DFT results

1. TmCd2 (P6/mmm, No. 191), (0001) face, top layer a half layer of Tm, then 2 Cd: DFT (r2SCAN) work function φ 2.93 eV
2. Sc5SiSe4 (I4/m, No. 87), (110) face, top layer Se, then Sc and Se: DFT (r2SCAN) work function φ 2.94 eV